SrK4P2S8 in Ibam; r2SCAN+rVV10; energy offset between the first and second valence bands 0.00 eV
Cd2RbCs3Ge2 in Pm; r2SCAN; energy offset between the first and second valence bands 0.55 eV
C11H8Br2N4 in Cc; r2SCAN+rVV10; energy offset between the first and second valence bands 0.00 eV
VBa2O2F5 in P-1; r2SCAN; energy offset between the first and second valence bands 0.05 eV